Calculated properties

Q: What does HSE06-D3(BJ)//r²SCAN+rVV10 give for the etch step (*O)(*Si)(*SiH)SiF + HF(g) + H2O(g) → (*O)(*Si)SiF2 + *SiH2 + H2O(g) (HF breaking the Si-Si dimer bond, with H2O as the proton's relay; O inserted in one of its back bonds) on Si(100)-(2×1), with one H on each dimer atom (1.18 nm² cell) (remark: not checked against measurements)?
A: The co-adsorption energy of both molecules before reaction (negative if bound) is -0.81 eV, the reaction energy (from the separated reactants to the separated products) is -1.73 eV, the reaction energy (from the separated reactants to the adsorbed products, before desorption) is -1.93 eV and the desorption energy of the gaseous product is 0.20 eV.

Q: What does rev-vdW-DF2//r²SCAN+rVV10 give for the etch step (*O)2SiF2 + H2O(g) + H2O(g) → (*O)SiF2(OH) + *OH + H2O(g) (H2O breaking the Si-O back bond, with a second H2O as the proton's relay; once the site has reacted with 1 HF) on low-cristobalite SiO2(101) carrying 4.9 single silanol (≡Si–OH) sites per nm² (cell area 1.63 nm²) (remark: not checked against measurements)?
A: The co-adsorption energy of both molecules before reaction (negative if bound) is -1.33 eV, the reaction energy (from the separated reactants to the separated products) is -0.15 eV, the reaction energy (from the separated reactants to the separated products, at the best site found) is -0.28 eV, the reaction energy (from the separated reactants to the adsorbed products, before desorption) is -0.73 eV and the desorption energy of the gaseous product is 0.58 eV.